DFT results

[PBEsol+DMFT] TiWMn4 [F-43m]: maximum long-time d-shell magnetic moment in the paramagnetic phase = 0.533 μB, largest equal-time local magnetic moment of any d shell = 2.051 μB, quasiparticle mass renormalization = 1.488
[PBEsol+DMFT] PdNi2Zn [P4/mmm]: maximum long-time d-shell magnetic moment in the paramagnetic phase = 0.404 μB, largest equal-time local magnetic moment of any d shell = 0.998 μB, quasiparticle mass renormalization = 2.618
[PBEsol+DMFT] PdAu2 [C2/m, no. 12], [010] axis strained uniaxially by -3.6%: maximum long-time d-shell magnetic moment in the paramagnetic phase = 0.014 μB, largest equal-time local magnetic moment of any d shell = 0.617 μB, quasiparticle mass renormalization = 1.022
[PBEsol+DMFT] NbCo2NiSi5 [P3m1, no. 156], [1-100] axis strained uniaxially by +0.5%: maximum long-time d-shell magnetic moment in the paramagnetic phase = 0.051 μB, largest equal-time local magnetic moment of any d shell = 1.723 μB, quasiparticle mass renormalization = 1.093
[PBEsol+DMFT] MnV2Te4 [Cm, no. 8]: maximum long-time d-shell magnetic moment in the paramagnetic phase = 3.288 μB, largest equal-time local magnetic moment of any d shell = 3.478 μB
[PBEsol+DMFT] Co2PdNi4 [I4mm, no. 107]: maximum long-time d-shell magnetic moment in the paramagnetic phase = 1.415 μB, largest equal-time local magnetic moment of any d shell = 1.807 μB, quasiparticle mass renormalization = 2.859
[PBEsol+DMFT] AgCu2MnSe4 [P1, no. 1]: maximum long-time d-shell magnetic moment in the paramagnetic phase = 3.693 μB, largest equal-time local magnetic moment of any d shell = 3.881 μB
[PBEsol+DMFT] LaPtNiIn2 [P4/nmm, no. 129]: maximum long-time d-shell magnetic moment in the paramagnetic phase = 0.085 μB, largest equal-time local magnetic moment of any d shell = 0.969 μB, quasiparticle mass renormalization = 1.121